With DFT (r2SCAN), we obtain for an aluminum–carbon defect pair (AlZr–CO) in monoclinic zirconia (charge +3, at a 3-fold site of O, C1 symmetry, local vibrational mode: the 3rd highest of 3) (remark: its lab check passed, but had no case like this; may lie within the host's longitudinal optical band) a harmonic vibrational frequency shift on substituting ¹³C for the defect's ¹²C of -6.6 cm⁻¹. With RPBE, we obtain for interstitial N at the metastable form of the coincidence interface of C54 TiSi2(001) with N-terminated wurtzite AlN(000-1) (one solute atom per 0.79 nm², matched at 4:9 surface cells, rotated by 0.1°, AlN strained by 2.5% and 1.9%, with a the shortest axis and c the longest) (remark: not checked against measurements; an idealized interface, with no sites tried inside the AlN; the clean interface may be only metastable) a most negative segregation energy from an interstitial site in bulk TiSi₂ (negative if segregation is favoured) of -2.42 eV.